Task: estimate the DFT (r2SCAN) result for Pd3NbTe (Pmmm).
Answer: net moment 0.00 μB/atom

Q: What does G0W0 from r2SCAN, before the exciton give for Hf7PdO16 (Cc)?
A: The computed band gap by G0W0, before the exciton is 3.21 eV.

Q: What does DFT (r2SCAN) give for Be9Cu2Pt (P-4m2)?
A: The bulk modulus is 154 GPa.

Task: estimate the r2SCAN+rVV10 result for CoNdSi (P213).
Answer: shear modulus 31 GPa and Young's modulus 85 GPa

Task: estimate the DFT (r2SCAN) result for the (10-10) facet of Pd3W (P63/mmc).
Answer: surface energy 1.74 J/m2

Q: What does DFT (r2SCAN) give for the (1 0 0) facet of PbSiO4 (I41/amd)?
A: The ionization energy is 7.98 eV.

Q: What does r2SCAN+rVV10 give for Bi2NiBa5 (Pbam)?
A: The volume is 40.3 Å³/atom.

Q: What does r2SCAN+rVV10 give for YLiS2 (Pmmn)?
A: The volume is 20.4 Å³/atom.

Task: estimate the r2SCAN+rVV10 result for Sn7Ge24TcTe32 (R3m).
Answer: energy of formation -0.06 eV/atom

Task: estimate the RPBE result for the (0 0 1) facet of Ti4O5 (I4/m).
Answer: adsorption energy of whole N2 in RPBE -0.31 eV

Q: What does DFT (r2SCAN) give for CuLuS2 (P2/m)?
A: The net moment is 0.00 μB/atom.

Task: estimate the r2SCAN+rVV10 result for Mg2N (P63mc).
Answer: volume 15.4 Å³/atom